DFT results

DFT (LDA) gives Sb8SeS11 (Pm, monoclinic) (remark: doubtful: it includes the strain energy of another functional's geometry) a mixing energy relative to Sb2Se3 and Sb2S3 in the Pnma structure of 0.673 meV per atom.

PBE0 gives Sb2Se2S (Pnma, orthorhombic) (remark: doubtful: it includes the strain energy of another functional's geometry) a mixing energy relative to Sb2Se3 and Sb2S3 in the Pnma structure of -5.659 meV per atom.

DFT (LDA) gives Sb4Se5S (Pmn21, orthorhombic) (remark: doubtful: it includes the strain energy of another functional's geometry) a mixing energy relative to Sb2Se3 and Sb2S3 in the Pnma structure of 4.085 meV per atom.